Task: estimate the DFT-r2SCAN result for a (100) slab of BeHg2Te3 (Cmc21) (19.6 Å film).
Answer: surface energy γ 0.13 J m⁻²

Q: What does DFT-HSE06 give for lead at the palladium position in TaPd2 (Immm) (1 in 18)?
A: The energy of substitution is 1.58 eV.

Q: What does DFT-r2SCAN give for SrPdP (I41md)?
A: The cell length a is 4.248 Å, the c-axis length is 14.42 Å, the ρ is 5.743 g/cm³, the mean nearest-neighbour (NN) spacing is 2.674 Å and the shortest interatomic distance is 2.414 Å.

Task: estimate the DFT-PBEsol result for a neutral Ba vacancy in Ba2SrPd9 (C2/m) (36-atom cell, from the pure elements) (remark: doubtful: it relaxed to a cell whose proportions differ from the given one's by over 8%).
Answer: defect formation energy 3.05 eV

Task: estimate the PBEsol+DMFT result for zirconium at the hafnium position in HfMn4In (F-43m) (1 in 4).
Answer: max. long-lived d moment (PM state) 2.933 μ_B and largest unscreened (instantaneous) d-shell local moment 3.286 μ_B

Q: What does DFT-r2SCAN give for a neutral gallium-site vacancy (site 1 of 5) in In2Ga5P6As (P1) (42-atom cell) (remark: doubtful: the moment doesn't fit the electron count, so bands are partly filled on this k-mesh)?
A: The net magnetic moment of the simulation cell (spin only) is 0.502 μ_B and the largest single-site spin moment (m_max) is 0.155 μ_B.

Task: estimate the HISS result for the (10-10) surface of SrAgCu2Sb2 (P-3m1) (11.4 Å film) (remark: doubtful: it includes the strain energy of another functional's geometry).
Answer: surface energy γ 0.75 J m⁻²

Q: What does DFT (LDA) give for a (001) film of Fe4Zn3 (about 10 Å thick ({100} on the underlying cubic axes), with Ag for the outermost Zn)?
A: The work function Φ is 4.69 eV.